G0W0@r2SCAN gives hexagonal thallium(I) arsenate (Tl3AsO4) [P63, No. 173] (start: r²SCAN) a smallest direct quasiparticle gap from G0W0 on top of r2SCAN of 4.27 eV and an Eg,dir − Eg (G0W0 on r2SCAN) of 0.30 eV.